We ran HSE06 ΔSCF on r²SCAN+rVV10 geometries on a B atom (bonded to 3 H, and to O of the surface) of intact adsorbed BH3 on amorphous HfO2 surface at a coverage of 6.7 OH per nm² (surface coverage 0.84 nm⁻²) (remark: its lab check passed, but had no case like this; one small patch, and a learned potential made the glass) and found that its core-level B 1s binding energy (from the vacuum level of the adsorbate-free surface, calibrated to one measured line) is 193.88 eV.